| Formula | Symmetry | Case | Theory | Remark | Result |
|---|---|---|---|---|---|
| α-quartz SiO2 | P3221 | C on O's site next to Mg on Si's site, charge 0, spin 1, about C1 symmetry, nucleus: Mg with 4 O at 1.84 to 2.21 Å, part of the defect, 2.84 Å from the atom with the most spin | r2SCAN on HSE06 geometries | the ground state is unsure | magnesium-25 quadrupole coupling constant eQV_zz/h -22.2 MHz; ∫(ρ↑ − ρ↓) dV over the atom's Voronoi cell 0.008 electrons |
| MgO | Fm-3m | interstitial O, charge +1, spin 1/2, about C2h symmetry, nucleus: Mg with 6 O at 1.94 to 2.17 Å, 1.95 Å from the atom with the most spin, mean of 4 alike | r2SCAN on HSE06 geometries | - | magnesium-25 quadrupole coupling constant eQV_zz/h -9.14 MHz; ∫(ρ↑ − ρ↓) dV over the atom's Voronoi cell -0.002 electrons |
| elemental silicon-I | - | substitutional Mg impurity, charge +1, spin 3/2, about Td symmetry, nucleus: Mg with 4 Si at 2.59 to 2.62 Å, part of the defect and with the most spin | DFT-HSE06 | - | magnesium-25 quadrupole coupling constant eQV_zz/h 0.00 MHz; ∫(ρ↑ − ρ↓) dV over the atom's Voronoi cell 0.344 electrons; s-projected spin magnetization within the atom's PAW sphere -0.006 electrons; N<sub>p</sub>↑ − N<sub>p</sub>↓ in the atom's PAW sphere 0.059 electrons; d-orbital spin population in the atom's PAW sphere 0.010 electrons |